{"formula": "unsupported 8-cation-layer (011) slab cleaved from ferroelectric o-HfO2 (Pca21)", "case": "polar c axis, 1×2 supercell, 3 OH⁻ adsorbed on the positive surface and as many H⁺ on the negative surface per 74 Å² cell", "xc": "r²SCAN+rVV10", "remark": "not checked against measurements; it may have no barrier to the lower form; sensitive to the arrangement of H; only metastable; the k-mesh can miss a band edge", "ionisation energy I of the surface with negative bound charge [eV]": 6.52, "electron affinity of the positive polar surface [eV]": 2.34, "EA (negative polar face) [eV]": 2.17, "calculated band gap Eg (counting any surface states) [eV]": 4.3}
{"formula": "vacuum-separated ZrO2 (111) slab containing 6 cation layers and constructed from the monoclinic structure (space group P21/c)", "case": "clean surfaces, 2 Y substituting for Zr and 1 O vacancy per 49 Å² cell, dopants in the surface cation layer", "xc": "r²SCAN+rVV10", "remark": "not checked against measurements; the k-mesh can miss a band edge", "ionisation energy at the face closer to the dopants [eV]": 6.65, "ionization potential on the side away from the dopants [eV]": 6.92, "E_vac − E_CBM at the surface near the dopants [eV]": 2.65, "electron affinity of the far surface [eV]": 2.92, "calculated band gap Eg (counting any surface states) [eV]": 4.0}
{"formula": "substrate-free Hf0.5Zr0.5O2 film 6 cation layers thick, cut parallel to the (100) plane of the non-polar Pbcn crystal", "case": "indices based on a 4.9 × 5.7 × 5.2 Å unit cell, alternating Hf/Zr layers, 1 NH substituted for O per 30 Å² on each side", "xc": "HSE06 on r²SCAN+rVV10 geometries", "remark": "this method missed its lab check; it may have no barrier to the lower form; sensitive to the arrangement of H; only metastable; the k-mesh can miss a band edge", "ionisation energy from the bulk band edge (mean of both faces) [eV]": 7.55}
{"formula": "unsupported (110) slab of rutile GeO2 (space group P42/mnm) containing 4 cation layers", "case": "2×1 slab model with a 36 Å² cross section, 2 NH3 added to each of its two faces", "xc": "r²SCAN+rVV10", "remark": "the same calculation in HSE06 missed its lab check; sensitive to the arrangement of H; the k-mesh can miss a band edge", "ionisation energy from the bulk band edge (mean of both faces) [eV]": 5.86}